Simulation summary

## Hf1 O6 Sn1 Sr2 [I4/m]
HSE06@PBE results
computed largest eigenvalue gap in the neighborhood of the Fermi level: 5.923 eV
computed ε(lowest unoccupied) − ε(highest occupied): 5.923 eV

## BaAl2Te4 [P4/nbm], (100) surface, 8.4 Å film
DFT-LDA results
ionisation energy: 5.76 eV